First-principles data

| Compound | Functional | Interface separation energy [J m-2] | Shortest distance across the interface [angstrom] | Contact potential difference [eV] |
|---|---|---|---|---|
| Fm-3m Ag(100) on Fm-3m La(100), fit 4 | r2SCAN+rVV10 | 1.89 | 2.94 | 1.46 |